{"formula": "clean RuAl(110) slab", "case": "F atom (bonded to C; one of 6 alike) of intact adsorbed hexafluorobutadiene, coverage 1.00 per nm²", "xc": "r2SCAN+rVV10", "remark": "at best metastable, as a reacted form is lower", "bond length F-C [Å]": 1.36, "height above the adsorbate-free surface's top heavy atom [Å]": 2.8}